First-principles data

Compound  Method  Remark  Electron barrier [eV]  Hole barrier [eV]
Ni2Si/diamond(111) interface  r2SCAN with HSE06 band edges  this method failed its lab check  4.45  0.84
TiCo2/4H-SiC(0001) interface  r2SCAN with HSE06 band edges  this method failed its lab check  1.16  1.98